Simulation summary

formula	space group	case	method	remark	result
amorphous mixed oxide of indium, gallium and zinc in the atomic proportions 10:1:1	-	In atom (bonded to 6 O at 2.09 to 2.30 Å), defect-free, melt-quenched sample 3	LAK on r2SCAN geometries	such values missed their lab check, which had only other elements; a learned potential made the glass	quadrupole coupling C_Q of ¹¹⁵In 184 MHz
clean p(2×2)-reconstructed Ge(100) surface with asymmetric (buckled) dimers after uptake of 9.4 F atoms/nm²	-	removal of one surface atom as GeF(g), 1.28 nm² supercell	RPBE//r2SCAN+rVV10	not checked against measurements; a rebuilt layer, which a real surface needn't reach; an upper bound	removal energy (at the easiest site found, with any ligands taken from the surface) 2.69 eV
a shorted capacitor of wurtzite AlN (0001) between Ti(0001) electrodes	-	8 cation planes thick, hcp Ti strained to fit the film, single domain	PBEsol on r2SCAN+rVV10 geometries	not checked against measurements; the electrode is strained by up to 5.9%; an interface reacted	out-of-plane electric field in the film (negative if it opposes the polarization) 5.5 MV/cm
short-circuited Hf/wz-Al<sub>0.67</sub>Sc<sub>0.33</sub>N/Hf heterostructure with all layers (0001)-oriented	-	8 cation layers thick, ordered alloy with zigzag minority-cation chains, hcp Hf strained to match the film, single domain	spin-polarized r2SCAN+rVV10 on geometries relaxed without spin	the same calculation in r2SCAN+rVV10 missed its lab check; an interface reacted; a band edge is near the Fermi level in r2SCAN+rVV10, so carriers may spill into the film; includes any change in the interface's bonding	change in the electron barrier on polarization switching (pointing away from the electrode minus toward it) -0.68 eV
amorphous Al<sub>2</sub>O<sub>3</sub> with 7.2×10¹⁴ OH/cm²	-	full inhibitor layer of benzoic acid (bound by PhCOOH + OH* → C7H5O2* + H2O), in-plane cell area 1.11 nm², areal density of 4.5 molecules/nm²	r2SCAN+rVV10	one patch of a glass that a learned potential made; the slab has a lower form	diameter of the widest opening once the most weakly held molecule is removed 3.2 Å; fraction of the surface covered by the molecules' van der Waals spheres 0.95; diameter of the widest opening 1.2 Å; mean height of the molecules' top atoms above the surface 5.5 Å
InGaZnO<sub>4</sub> in a low-density amorphous state at 4.75 g/cm³	-	H atom (neighbours Ga at 1.63 Å (which has 3 O), In at 2.15 Å (4 O); nearest O at 2.79 and 2.80 Å) at an O vacancy holding one H (charge +1; as H on metal; the missing O was bonded to 2 In and 1 Ga; nearest metals Ga at 1.8 Å, In at 2.3 Å, In at 2.7 Å, Zn at 3.2 Å and In at 3.5 Å)	HSE06 on r2SCAN geometries	such values missed their lab check, which had only other elements; a learned potential made the glass	quadrupole coupling C_Q of ²H 0.067 MHz; field-gradient asymmetry η 0.24
zinc-blende InP	F-43m	Ga on P's site, net spin 3 μB at charge +1 and 2 μB at charge 0	r2SCAN meta-GGA	the same atoms are lower as another defect; the spin is unsure; such values missed their lab check	relaxation energy (charge +1, from the geometry of charge 0) 0.22 eV; Huang Rhys factor (charge +1, from the geometry of charge 0) 15; effective phonon energy (charge +1, along the +1/0 configuration coordinate) 13 meV; relaxation energy (charge 0, from the geometry of charge +1) 0.26 eV; Huang Rhys factor (charge 0, from the geometry of charge +1) 15; effective phonon energy (charge 0, along the +1/0 configuration coordinate) 15 meV
one Cu atom on a free-standing octahedral (1T) PtSe<sub>2</sub> monolayer missing one Se atom from the upper face and a nearest Se atom from the lower face	-	-	rev-vdW-DF2 on r2SCAN+rVV10 geometries	the same calculation in r2SCAN+rVV10 missed its lab check	binding energy (at its deepest site, against the free atom, positive if bound) 3.48 eV; energy relative to an adatom on the pristine sheet (at its deepest site) -1.75 eV
rearranged OH-bearing amorphous SiO<sub>2</sub> surface at an adsorbed HCl coverage of 2.8 nm⁻²	-	reaction HCl(g) → HCl(surface, split or whole), 1.45 nm² supercell	rev-vdW-DF2//r2SCAN+rVV10	not checked against measurements; a rebuilt layer, which a real surface needn't reach; one patch of a glass that a learned potential made	mean reaction energy (from zero up to this coverage) -0.51 eV; mean reaction energy (from 1.4 per nm² up to this coverage) -0.38 eV
zinc-blende AlP	F-43m	Ga on Al's site, neutral, 1e20 defects/cm³	HSE06 (partly with r2SCAN force constants) + T-matrix and Boltzmann transport	the same calculation in r2SCAN missed its lab check	mean phonon-defect scattering rate from the force-constant change alone (1 THz) 0.00081 ns⁻¹; mean phonon-defect scattering rate from the force-constant change alone (1.5 THz) 0.0048 ns⁻¹; mean phonon-defect scattering rate from the force-constant change alone (2 THz) 0.018 ns⁻¹; mean phonon-defect scattering rate from the force-constant change alone (3 THz) 0.14 ns⁻¹; mean phonon-defect scattering rate from the force-constant change alone (4 THz) 0.83 ns⁻¹; mean phonon-defect scattering rate from the force-constant change alone (6 THz) 0.58 ns⁻¹
clean (110) surface of tungsten	-	reaction Ru(acac)2(CO)2 → C12H13O6Ru* + H* (by C-H scission; Ru(acac)2(CO)2 = bis(acetylacetonato)dicarbonylruthenium), 1.48 nm² supercell, gas pressure 10 Pa	transition-state theory on optB88-vdW//r2SCAN+rVV10	r2SCAN+rVV10 missed its lab check on sticking probabilities; a lower path may exist; crowded by its periodic images; the adsorbed molecule has a nearly broken bond	Arrhenius activation energy of the reaction from the adsorbed state (250 °C) 1.36 eV; log10 of the rate constant of the reaction from the adsorbed state in s⁻¹ (250 °C) 0.4
restructured clean β-Ga<sub>2</sub>O<sub>3</sub>(010) after a surface uptake of 0.7 HCl nm⁻²	-	reaction HCl(g) → HCl(surface, split or whole), 1.37 nm² supercell	r2SCAN+rVV10	not checked against measurements; a rebuilt layer, which a real surface needn't reach	mean reaction energy (from zero up to this coverage) -2.42 eV
isolated neutral Ar–Ta atom pair	-	pair energy minus the sum of the isolated-atom energies, lowest state found	scalar-relativistic Hartree-Fock	not checked against measurements	interaction energy (0.3 Å apart) 7629.7 eV; interaction energy (0.35 Å apart) 5093.9 eV; interaction energy (0.4 Å apart) 3519.2 eV; interaction energy (0.45 Å apart) 2471.4 eV; interaction energy (0.5 Å apart) 1768.9 eV; interaction energy (0.6 Å apart) 973.4 eV
C vacancy near the interface of SiO2 on 4H-SiC(1-100)	-	5.6 Å inside the 4H-SiC as measured from interface 1, site with 4 bonds to Si	HSE06 hybrid DFT	one site in one model; not converged with the cell's size; an unsure charge correction; this method missed its lab check	vertical level above valence band of 4H-SiC (charge -3 to -4) 3.12 eV; relaxation energy after the vertical transition (charge -3 to -4) 0.49 eV; vertical level above valence band of 4H-SiC (charge -4 to -3) 2.17 eV; relaxation energy after the vertical transition (charge -4 to -3) 0.46 eV; mass-weighted displacement ΔQ between the charge states (-3/-4) 1.2 amu^½ Å
P segregant at the coincidence interface between Rh(111) and β-Si<sub>3</sub>N<sub>4</sub>(0001)	-	1 solute per 1.56 nm², 25:3 surface unit cell match, twist angle 30°, Si<sub>3</sub>N<sub>4</sub> strain 2% and 2%	DFT (PBEsol)	not checked against measurements; an idealized interface, with no sites tried inside the Si3N4	segregation energy from a substitutional site in bulk Rh (negative if bound) (most stable site) -1.80 eV
zinc blende Si<sub>0.5</sub>Ge<sub>0.5</sub>	-	nearest-neighbor V<sub>Ge</sub>–V<sub>Si</sub> pair, an ordered alloy, charge -1, spin 1/2, about C1 symmetry, nucleus: Ge with 3 Si at 2.39 to 2.41 Å, with the most spin	r2SCAN on HSE06 geometries	the ground state is unsure; sensitive to the k-mesh	net spin on the atom (in its Voronoi cell) 0.269 electrons